DFT results

The reaction Mo(cht)(CO)3 → C10H7MoO3* + H* (by C-H scission, on the surface's metal atoms; Mo(cht)(CO)3 = tricarbonyl(cycloheptatriene)molybdenum) at a full inhibitor layer of acetylacetone (enol) (bound by Hacac → C5H7O2* + ½ H2; 3.4 per nm²), less one molecule per cell, on bare TiN(100) (1.78 nm² cell) was studied in optB88-vdW//r²SCAN+rVV10 (remark: not checked against measurements; a product has no bond to the surface, and might desorb), where its reaction energy (from the separated reactants to the adsorbed products) equals 0.34 eV.
Within transition-state theory on optB88-vdW//r²SCAN+rVV10, the reaction Ru(dmbd)(CO)3 → C9H9O3Ru* + H* (by C-H scission, with the H going to the surface's N; Ru(dmbd)(CO)3 = tricarbonyl(2,3-dimethylbutadiene)ruthenium) on clean c-TaN(100), distorted (1.54 nm² cell, gas at 10 Pa) (remark: r2SCAN+rVV10 missed its lab check on sticking probabilities; a structure isn't fully relaxed; includes a rearrangement of the surface; its electronic state is in doubt; the adsorbed molecule has a nearly broken bond; the ideal slab's distortion is peculiar to this cell; the product can fall back, so it assumes a further step that takes 1 s; with estimated vibrations) is found to have a log10 of the net rate per site in s⁻¹, ignoring competing reactions (150 °C) of -10.4, a log10 of the net rate per site in s⁻¹, ignoring competing reactions (250 °C) of -8.3, a log10 of the net rate per site in s⁻¹, ignoring competing reactions (350 °C) of -6.8 and a log10 of the net rate per site in s⁻¹, ignoring competing reactions (450 °C) of -5.8.
Within r²SCAN+rVV10, the reaction O-H* + MoCl5 → O-MoCl4* + HCl at a full inhibitor layer of acetylacetone (enol) (bound by Hacac + OH* → C5H7O2* + H2O; 3.3 per nm²) on OH-terminated amorphous HfO2 (6.7 OH nm⁻²) (1.19 nm² cell) (remark: not checked against measurements; from a constrained structure, not a true saddle; one patch of a glass that a learned potential made) is found to have a transition-state energy (relative to the separated reactants) of 0.01 eV and a shift of the transition-state energy by the inhibitor (inhibited less uninhibited surface, each at its best site) of 1.95 eV.
Within transition-state theory on r²SCAN+rVV10, HfCl4 adsorbed on a full inhibitor layer of phenol (bound by phenol → C6H5O* + ½ H2; 4.7 per nm²), less one molecule per cell, on bare Cu(111) slab (1.48 nm² cell) (remark: not checked against measurements; the inhibitors move aside, over an unknown barrier; with estimated vibrations) is found to have a Arrhenius activation energy of molecular desorption (250 °C) of 0.90 eV, a log10 of the prefactor of molecular desorption in s⁻¹ (250 °C) of 16.8, a log10 of the rate constant of molecular desorption in s⁻¹ (150 °C) of 6.1, a log10 of the rate constant of molecular desorption in s⁻¹ (250 °C) of 8.2 and a log10 of the rate constant of molecular desorption in s⁻¹ (350 °C) of 9.5.
Within r²SCAN+rVV10, bis(ethylcyclopentadienyl)ruthenium adsorbed on a full inhibitor layer of (dimethylamino)trimethylsilane (bound by SiMe3(NMe2) + H* → SiC3H9* + C2H7N; 3.3 per nm²) on OH/H-terminated Si0.5Ge0.5(100) (Si-OH and Ge-H on every dimer, alternating from side to side along the row) (1.22 nm² cell) (remark: one random arrangement of the alloy) is found to have a shortest distance from the molecule's H to an inhibitor's H of 2.26 Å and a height of the precursor's Ru above the undisturbed layer's top heavy atom of 3.0 Å.
Tris(tert-butoxy)(hydroxy)silane adsorbed on a full inhibitor layer of aniline (bound by aniline → C6H6N* + ½ H2; 2.7 per nm²) on bare W(110) (1.48 nm² cell, gas at 10 Pa) was studied in transition-state theory on r²SCAN+rVV10 (remark: not checked against measurements; with estimated vibrations), where its log10 of the equilibrium fractional coverage by the intact molecule, ignoring reactions (250 °C) equals -5.7.
Within r²SCAN+rVV10, tricarbonyl(trimethylenemethane)ruthenium adsorbed on a full inhibitor layer of pinacolborane (bound by HBpin → BC6H12O2* + ½ H2; 2.5 per nm²), less one molecule per cell, on bare Ru(0001) (1.57 nm² cell) is found to have a shortest distance from the molecule's C to the surface's Ru of 1.96 Å, a height of the precursor's Ru above the undisturbed layer's top heavy atom of -3.0 Å and a net Bader charge of the adsorbed molecule of -1.32 e.
The reaction O-H* + Mn(iPr-amd)2 → O-Mn(iPr-amd)* + HiPr-amd (Mn(iPr-amd)2 = bis(N,N'-diisopropylacetamidinato)manganese) at a full inhibitor layer of (dimethylamino)trimethylsilane (bound by SiMe3(NMe2) + H* → SiC3H9* + C2H7N; 2.8 per nm²), less one molecule per cell, on amorphous SiO2 with 4.1 OH per nm² (1.45 nm² cell, gas at 10 Pa) was studied in transition-state theory on ωB97M-V//r²SCAN+rVV10 (remark: not checked against measurements; crowded by its periodic images; one patch of a glass that a learned potential made; the slab has a lower form; with estimated vibrations), where its log10 of the net rate per site in s⁻¹, ignoring competing reactions (150 °C) equals 0.4, its log10 of the net rate per site in s⁻¹, ignoring competing reactions (250 °C) equals -0.8 and its log10 of the net rate per site in s⁻¹, ignoring competing reactions (350 °C) equals -1.6.
Within transition-state theory on optB88-vdW//r²SCAN+rVV10, the reaction Si-H* + Ru(dmbd)(CO)3 → Si-Ru(CO)3(dmbd·H)* (Ru(dmbd)(CO)3 = tricarbonyl(2,3-dimethylbutadiene)ruthenium) on Si(110) covered by a monolayer of hydrogen (one atom bound to each uppermost Si) (1.25 nm² cell, gas at 10 Pa) (remark: r2SCAN+rVV10 missed its lab check on sticking probabilities; with estimated vibrations) is found to have a log10 of the rate constant of the reaction from the adsorbed state in s⁻¹ (250 °C) of -0.7.
The initial uptake of Si3H8 with no inhibitor on bare Si0.5Ge0.5(100), with buckled dimers (p(2×2)) versus amorphous SiO2 with 4.1 OH per nm² (precursor at 10 Pa) was studied in transition-state theory on rev-vdW-DF2//r²SCAN+rVV10 (no better than guessing on published processes) (remark: this method missed its lab check on sticking probabilities; first steps on ideal surfaces, not a film's selectivity; one patch of a glass that a learned potential made; the slab has a lower form; this approach missed its lab check on selectivity), where its log10 of the uptake rate on bare SiGe over that on SiO2 (400 °C) equals 8.8.
The reaction [C6H5N]H* + Ru(EtCp)2 → [C6H5N]Ru(EtCp)* + EtCpH (Ru(EtCp)2 = bis(ethylcyclopentadienyl)ruthenium) at a full inhibitor layer of aniline (bound by aniline → C6H6N* + ½ H2; 3.9 per nm²), less one molecule per cell, on Mo(110) with a (2×1) array of threefold-coordinated O adatoms at a coverage of 0.5 ML (1.82 nm² cell, gas at 10 Pa) was studied in transition-state theory on r²SCAN+rVV10 (remark: not checked against measurements; from a constrained structure, not a true saddle; the final products' energy is unknown; with estimated vibrations), where its log10 of the net rate per site in s⁻¹, ignoring competing reactions (150 °C) equals -48.7, its log10 of the net rate per site in s⁻¹, ignoring competing reactions (250 °C) equals -39.6 and its log10 of the net rate per site in s⁻¹, ignoring competing reactions (350 °C) equals -33.3.
The initial uptake of bis(cyclopentadienyl)dimethylhafnium with no inhibitor on bare Cu(111) vs. AlN(0001) with θ(NH2) = 0.75 and θ(NH3) = 0.25 per top Al atom (precursor at 10 Pa) was studied in transition-state theory on rev-vdW-DF2//r²SCAN+rVV10 (no better than guessing on published processes) (remark: this method missed its lab check on sticking probabilities; first steps on ideal surfaces, not a film's selectivity; the limits are for a further step that takes 1 s or no time; this approach missed its lab check on selectivity; uptake on AlN is rough; uptake on Cu(111) may be too high), where its lower limit of log10 of the uptake rate on Cu(111) over that on AlN (150 °C) equals 14.9, its lower limit of log10 of the uptake rate on Cu(111) over that on AlN (250 °C) equals 12.2, its lower limit of log10 of the uptake rate on Cu(111) over that on AlN (350 °C) equals 10.4, its upper limit of log10 of the uptake rate on Cu(111) over that on AlN (150 °C) equals 18.6 and its upper limit of log10 of the uptake rate on Cu(111) over that on AlN (250 °C) equals 14.9.
The reaction Hf(NMe2)4 → C8H23HfN4* + H* (by C-H scission; Hf(NMe2)4 = tetrakis(dimethylamido)hafnium) at a full inhibitor layer of (dimethylamino)trimethylsilane (bound by SiMe3(NMe2) → SiC4H12N* + CH3*; 1.1 per nm²) on bare W-terminated (0001) WC (0.88 nm² cell) was studied in rev-vdW-DF2//r²SCAN+rVV10 (remark: not checked against measurements; other bonds change too), where its reaction energy (from the separated reactants to the adsorbed products) equals -1.15 eV.
Within r²SCAN+rVV10, the reaction [C4H9S]* + Zr(NMe2)4 → NMe2* + [C4H9S]Zr(NMe2)3 (Zr(NMe2)4 = tetrakis(dimethylamido)zirconium) at a full inhibitor layer of butanethiol (bound by BuSH + OH* → C4H9S* + H2O; 3.0 per nm²), less one molecule per cell, on hydroxylated m-ZrO2(-111), bridging OH coverage 4.5 nm⁻² (1.33 nm² cell) (remark: not checked against measurements) is found to have a reaction energy (from the separated reactants to the separated products) of 0.50 eV.
The reaction [C2H3O2]* + Hf(NMe2)4 → NMe2* + [C2H3O2]Hf(NMe2)3* (Hf(NMe2)4 = tetrakis(dimethylamido)hafnium) at a full inhibitor layer of acetic acid (bound by AcOH → C2H3O2* + H*; 3.2 per nm²), less one molecule per cell, on bare TiSi2 (C54) (001) (1.57 nm² cell, gas at 10 Pa) was studied in transition-state theory on rev-vdW-DF2//r²SCAN+rVV10 (remark: not checked against measurements; an unconfirmed saddle; the slab has a lower form; with estimated vibrations), where its log10 of the rate constant of the reaction from the adsorbed state in s⁻¹ (250 °C) equals -4.4.
Within transition-state theory on optB88-vdW//r²SCAN+rVV10, the reaction Ru(PhEt)(Et-chd) → Ru(Et-chd)* + PhEt* (Ru(PhEt)(Et-chd) = (1-ethyl-1,4-cyclohexadiene)(ethylbenzene)ruthenium) on bare Co(0001) (1.47 nm² cell, gas at 10 Pa) (remark: r2SCAN+rVV10 missed its lab check on sticking probabilities; crowded by its periodic images; from a constrained structure, not a true saddle; the adsorbed molecule has a nearly broken bond; with estimated vibrations) is found to have a log10 of the net rate per site in s⁻¹, ignoring competing reactions (150 °C) of 4.2, a log10 of the net rate per site in s⁻¹, ignoring competing reactions (250 °C) of 4.1, a log10 of the net rate per site in s⁻¹, ignoring competing reactions (350 °C) of 4.1 and a log10 of the net rate per site in s⁻¹, ignoring competing reactions (450 °C) of 3.9.
Within transition-state theory on rev-vdW-DF2//r²SCAN+rVV10, H2O adsorbed on a full inhibitor layer of butanethiol (bound by BuSH + OH* → C4H9S* + H2O; 4.1 per nm²) on amorphous MoO3 surface bearing 4.1 OH groups per square nanometer, a model of the native oxide on Mo metal (1.46 nm² cell) (remark: r2SCAN+rVV10 missed its lab check on layers' densities and losses; one patch of a glass that a learned potential made) is found to have a Arrhenius activation energy of molecular desorption (250 °C) of 0.32 eV, a log10 of the rate constant of molecular desorption in s⁻¹ (150 °C) of 11.9 and a log10 of the rate constant of molecular desorption in s⁻¹ (250 °C) of 12.7.
The reaction O-H* + Ru(EtCp)(dmpd) → O-Ru(EtCp)* + Hdmpd (Ru(EtCp)(dmpd) = (2,4-dimethylpentadienyl)(ethylcyclopentadienyl)ruthenium) on a-WO3 with 4.1 OH/nm² (W native oxide model) (1.46 nm² cell, gas at 10 Pa) was studied in transition-state theory on optB88-vdW//r²SCAN+rVV10 (remark: r2SCAN+rVV10 missed its lab check on sticking probabilities; a lower path may exist; one patch of a glass that a learned potential made; the saddle may be that of another motion), where its Arrhenius activation energy of the reaction from the adsorbed state (250 °C) equals 0.17 eV, its log10 of the rate constant of the reaction from the adsorbed state in s⁻¹ (250 °C) equals 11.2, its log10 of the reverse rate constant in s⁻¹ (250 °C) equals 10.1 and its log10 of the reaction probability per collision (250 °C) equals 0.0.
Methoxo(methyl)bis(methylcyclopentadienyl)hafnium adsorbed on F/NH-terminated amorphous Si3N4 (4.3 F nm⁻², 4.3 NH nm⁻²) (1.16 nm² cell) was studied in HSE06-D3(BJ)//r²SCAN+rVV10 (remark: not checked against measurements; one patch of a glass that a learned potential made; the slab has a lower form), where its molecular adsorption energy (negative if bound) equals -1.18 eV.
The reaction C6H17N2Si* → CH2* + C5H15N2Si* at a full inhibitor layer of bis(dimethylamino)dimethylsilane (bound by SiMe2(NMe2)2 → SiC6H17N2* + ½ H2; 1.2 per nm²) on bare Pt(111) slab (1.67 nm² cell) was studied in transition-state theory on optB88-vdW//r²SCAN+rVV10 (remark: r2SCAN+rVV10 missed its lab check on layers' densities and losses; the products may lie far above their lowest places; with estimated vibrations), where its log10 of the reverse rate constant in s⁻¹ (250 °C) equals 1.7.
Within transition-state theory on rev-vdW-DF2//r²SCAN+rVV10, the reaction O-H* + Ru(tmm)(CO)3 → O-Ru(CO)3(tmm·H)* (Ru(tmm)(CO)3 = tricarbonyl(trimethylenemethane)ruthenium) at a full inhibitor layer of 3-hexyne (bound by hexyne + H* → C6H11*; 2.8 per nm²) on wurtzite CoO(0001) with 5.7 bridging OH per nm² (a model of native cobalt oxide) (1.40 nm² cell, gas at 10 Pa) (remark: not checked against measurements; from a constrained structure, not a true saddle; the final products' energy is unknown; this method nearly closes the oxide's gap; with estimated vibrations) is found to have a log10 of the net rate per site in s⁻¹, ignoring competing reactions (150 °C) of -42.0, a log10 of the net rate per site in s⁻¹, ignoring competing reactions (250 °C) of -34.1 and a log10 of the net rate per site in s⁻¹, ignoring competing reactions (350 °C) of -28.7.
The reaction HfCp(NMe2)3 → C11H22HfN3* + H* (by C-H scission; HfCp(NMe2)3 = (cyclopentadienyl)tris(dimethylamido)hafnium) on bare NiSi(010), in the setting Pnma, whose b is the shortest axis (1.13 nm² cell) was studied in RPBE//r²SCAN+rVV10 (remark: not checked against measurements; the slab has a lower form), where its reaction energy (from the separated reactants to the adsorbed products) equals 2.03 eV.
Within transition-state theory on rev-vdW-DF2//r²SCAN+rVV10, MoCl5 adsorbed on Ge(100)-(2×1), with one H on each dimer atom (1.28 nm² cell, gas at 10 Pa) (remark: not checked against measurements; an electron probably moves on adsorption) is found to have a log10 of the equilibrium fractional coverage by the intact molecule, ignoring reactions (250 °C) of -5.5.